{"compound": "L10 FeNi", "space_group": "P4/mmm", "method": "PET-OMat-S (machine-learned potential)", "remark": "doubtful: the cell and its end members may not have kept one structure", "alloy formation energy referenced to the Fm3̄m phases of iron and nickel [meV atom⁻¹]": -111.3}
{"compound": "L12 FeNi3", "space_group": "Pm-3m", "method": "rSCAN", "remark": "doubtful: it includes the strain energy of another functional's geometry", "alloy formation energy referenced to the Fm3̄m phases of iron and nickel [meV atom⁻¹]": -224.2}
{"compound": "L12 Fe₃Ni", "space_group": "Pm3̄m", "method": "DFT-LDA", "remark": "doubtful: it includes the strain energy of another functional's geometry", "alloy formation energy referenced to the Fm3̄m phases of iron and nickel [meV atom⁻¹]": 132.2}